Calculated properties

SrCa2Te3 in P-3m1 was studied in HSE06, where its lattice constant a equals 4.585 Å, its lattice constant c equals 11.23 Å, its density equals 4.471 g/cm³, its mean distance to the nearest neighbour equals 3.223 Å and its shortest distance between two atoms equals 3.204 Å.
Within PBEsol, Pd substituting for Ni in L10 NiPt in P4/mmm (1 in 16) is found to have a lattice constant a of 2.684 Å, a lattice constant c of 3.603 Å, a mean distance from the doped site to its 12 nearest neighbours of 2.675 Å and a change in volume per atom of 1.067 %.
Within r2SCAN, Ta substituting for Ge in Ni2GeO4 in Fd-3m (1 in 4) is found to have a lattice constant a of 8.306 Å, a mean distance from the doped site to its 4 nearest neighbours of 1.868 Å and a change in volume per atom of 3.087 %.
Within HSE06, S substituting for Br in K3F2Br in Immm (1 in 5) is found to have a lattice constant a of 4.280 Å, a lattice constant b of 5.305 Å, a lattice constant c of 13.64 Å, a mean distance from the doped site to its 8 nearest neighbours of 3.440 Å and a change in volume per atom of -0.430 %.
Tl2Cu2HfSe4 in C2/m was studied in r2SCAN, where its lattice constant a equals 14.38 Å, its lattice constant b equals 3.907 Å and its lattice constant c equals 7.969 Å.
Within r2SCAN+D3(BJ), a N-for-O substitution in HHgOF in P212121 (1 of 8 replaced) is found to have a lattice constant a of 4.975 Å, a lattice constant b of 5.778 Å, a lattice constant c of 6.922 Å, a mean distance from the doped site to its nearest neighbour of 1.040 Å and a change in volume per atom of -1.056 %.
Au substituting for Zn (site 3 of 5) in Be5Zn5S8Te2 in Cm (1 in 10) was studied in r2SCAN, where its lattice constant a equals 27.29 Å, its lattice constant b equals 3.639 Å, its lattice constant c equals 7.544 Å, its mean distance from the doped site to its 4 nearest neighbours equals 2.451 Å and its change in volume per atom equals 0.329 %.
ZrPdTe4 in P-3m1 was studied in r2SCAN+rVV10, where its lattice constant a equals 4.007 Å and its lattice constant c equals 12.13 Å.